Computed values

At the r2SCAN+rVV10 level, the reaction O-[C5H13O2Si]* + MoCl5 → O-MoCl4* + [C5H13O2Si]Cl at a full inhibitor layer of trimethoxy(propyl)silane (bound by Si(nPr)(OMe)3 + H* → SiC5H13O2* + CH4O; 1.6 per nm²) on amorphous Ta2O5 with 4.7 OH per nm² (1.27 nm² cell) (remark: an unconfirmed saddle; one patch of a glass that a learned potential made; the slab has a lower form) shows a length of the reacting Si–Cl bond in the transition-state structure of 2.27 Å, a length of the reacting Mo–O bond in the transition-state structure of 1.80 Å, a length of the reacting Si–O bond in the transition-state structure of 2.13 Å and a length of the reacting Mo–Cl bond in the transition-state structure of 2.59 Å.
At the r2SCAN+rVV10 level, the reaction O-[C3H9Si]* + MoCl5 → O-MoCl4* + [C3H9Si]Cl at a full inhibitor layer of (dimethylamino)trimethylsilane (bound by SiMe3(NMe2) + H* → SiC3H9* + C2H7N; 2.7 per nm²), less one molecule per cell, on amorphous MoO3 with 4.1 OH per nm² (a model of molybdenum's native oxide) (1.46 nm² cell) (remark: may be too low, as electrons probably enter the slab's coarsely sampled conduction band; one patch of a glass that a learned potential made) shows a length of the reacting Si–Cl bond in the transition-state structure of 2.47 Å, a length of the reacting Mo–O bond in the transition-state structure of 2.11 Å, a length of the reacting Si–O bond in the transition-state structure of 2.34 Å and a length of the reacting Mo–Cl bond in the transition-state structure of 2.40 Å.